Computed values

compound, symmetry, functional, shortest Ni nearest-neighbour distance [Å], distance from Ni to its farthest first-shell neighbor [Å]
Al6 Co1 Cu3 Ni2, Pm, DFT-PBEsol, 2.468, 2.532
Ag1 I4 Ni1, C2, DFT-PBEsol, 2.463, 2.471
PdCo2Pt5Ni2, P2/m, DFT-r2SCAN, 2.635, 2.778
Mg2Ni10As3P, C2, DFT-r2SCAN, 2.168, 2.765
MoW5Ir4Ni2, Cm, DFT-r2SCAN, 2.612, 2.781
Cu6 Ni1, C2/m, DFT-r2SCAN, 2.493, 2.525
Co3 Ni1 Si4 Zr4, Pm, DFT-r2SCAN, 2.339, 2.533
Co1 Fe1 Ni10 Pd4, C2/m, DFT-PBEsol, 2.423, 2.619